First-principles data

According to HSE06, a Pd2Ge(101) slab (I4/mmm, no. 139) (13.3 Å film) has a work function of 4.54 eV. According to r²SCAN+rVV10, the neutral Te vacancy (V_Te) (site 1 of 3) in ordered W0.75Mo0.25S1.25Te0.75 (P3m1, no. 156) (36-atom cell, from the pure elements) has a formation energy of 1.59 eV. At the r²SCAN+SOC level, a Cd dopant on an Ag site (Cd_Ag) (next to 6 Ag and 6 Pt) in Pt2Ag3 (R-3m, no. 166) (1 in 21) (remark: doubtful: it includes the strain energy of another functional's geometry) shows a substitution energy of -0.53 eV. According to r²SCAN+rVV10, MgHfNi (P-62m) has a formation energy of -0.14 eV/atom. At the r²SCAN level, LaPd4Al (Cmmm, no. 65) shows a lattice constant a of 5.640 Å, a lattice constant b of 8.722 Å and a lattice constant c of 4.431 Å. At the LDA level, beta-B3Si (remark: doubtful: it includes the strain energy of another functional's geometry) shows a formation energy of -0.03 eV/atom. At the SCAN+rVV10 level, a neutral Co antisite on the Ru site (Co_Ru) (site 2 of 2) in Ru3CoNi2Al6 (I4/mmm, no. 139) (24-atom cell) shows a density of states within about 0.4 eV of the Fermi level of 0.309 states/eV per atom. At the PBEsol level, a neutral Cd vacancy (site 2 of 2) in MgBeCd2Te4 (Cm) (48-atom cell, from the pure elements) (remark: doubtful: it relaxed to a cell whose proportions differ from the given one's by over 8%) shows a formation energy of 2.24 eV.